Computed values

We ran DFT-PBE on CoCu2 (C2/m) and found that its average DOS within approximately ±0.2 eV of the Fermi level is 0.814 states/eV per atom, its spin polarization P close to the Fermi level is -56.24 % and its max. atomic spin moment m<sub>s</sub> is 1.459 μ_B. We ran MACE-MPA-0 (machine-learned potential) on AlGaIn₂O₆ (R3) and found that its volume per atom is 11.0 Å³/atom. We ran DFT-PBEsol on a (001) slab of cubic sodium thiophosphate (I-43m) (10.4 Å film) and found that its conduction band minimum below the vacuum level is 3.26 eV. Experimentally, HgSe (F-43m) has an ionisation energy of 5.8 eV (photoelectric threshold). When a (10-10) slab of trigonal mercury selenide (P3<sub>2</sub>21) (8.7 Å film) is calculated with DFT-PBEsol, the ionization energy is 5.62 eV. When a neutral H interstitial in TaNbC2 (P3m1) (36-atom cell) is calculated with DFT-PBEsol, the average DOS within approximately ±0.4 eV of the Fermi level is 0.398 states/eV per atom. We ran PBE+D3(BJ) on an ultrathin sheet of hexagonal VSSe (P6<sub>3</sub>mc) (4 layers) (remark: doubtful) and found that its work function is 5.85 eV. We ran PET-OMAD-S (machine-learned potential) on an ultrathin sheet of rhombohedral SnSb<sub>2</sub>S<sub>2</sub>Te<sub>2</sub> (R3m) (1 layer) (remark: doubtful: it includes the strain energy of another functional's geometry) and found that its formation enthalpy is -0.19 eV/atom. When neutral C<sub>i</sub> in hexagonal Ti<sub>2</sub>SiGe (P-6m2) (36-atom cell, from the pure elements) is calculated with DFT-PBEsol, the defect formation enthalpy ΔH<sub>f</sub> is 0.00 eV. When an ultrathin sheet of triclinic NbSe<sub>2</sub>Br<sub>2</sub> (P-1) (1 layer) is calculated with DFT-HSE06, the conduction band minimum below the vacuum level is 3.86 eV. When In2O3 (Ia-3) is measured, the ionisation energy is 8.15 eV. When the (0001) surface of corundum-type In2O3 (R-3c) (7.3 Å film) is calculated with DFT-HSE06, the ionization energy is 7.76 eV. We ran DFT-PBEsol on the (0001) surface of D019 WCo3 (P63/mmc) (6.1 Å film) and found that its average nearest-neighbor distance is 2.457 Å, its geometric slab thickness excluding atomic radii is 4.003 Å and its minimum distance between any two atoms is 2.444 Å. We ran DFT-PBE on tetragonal Zr<sub>2</sub>SrBaO<sub>6</sub> (I-42m) and found that its formation enthalpy is -3.29 eV/atom. When the (110) surface of GeSiO4 (I41md) (8.6 Å film) is calculated with DFT-PBEsol, the surface energy σ is 1.14 J/m2. When Mn substituting for Fe (next to 8 Fe) in Fe3Al (Fm-3m) (1 in 24) is calculated with DFT-PBE, the length of lattice vector a is 5.737 Å, the average distance from the dopant site to its 8 nearest neighbors is 2.482 Å and the relative change in volume per atom is -0.079 %. Experimentally, the (110) surface of InP (F-43m) has a surface energy of 0.86 J/m² (single crystal, (110) face, indentation bend fracture). When the (110) surface of zinc-blende InP (F-43m) (8.4 Å film) is calculated with MACE-MPA-0 (machine-learned potential), the surface energy σ is 0.56 J/m2. We ran WC on a sheet of Mo3Te2Se4 (remark: doubtful: the cell and its end members may not have kept one structure) and found that its alloy formation energy referenced to the corresponding MoTe<sub>2</sub> and MoSe<sub>2</sub> sheets is 6.658 meV/atom.